First-principles data

| Formula | Case | Functional | Remark | E_ads before reaction (negative = bound) [eV] |
|---|---|---|---|---|
| dried amorphous SiO2, with strained, exposed Si and 1.4 free OH per nm² | reaction O-H* + SiH3(NiPr2) → O-SiH3* + HNiPr2 (first ligand exchange), 1.45 nm² surface cell | HSE06-D3(BJ)//r2SCAN+rVV10 with a ωB97M-V cluster correction | not checked against measurements; a more strongly bound state lies off this path; may bind too strongly, as part of the slab is held; one patch of a glass that a learned potential made; the gas binds more strongly elsewhere, from where a barrier would be higher | -0.92 |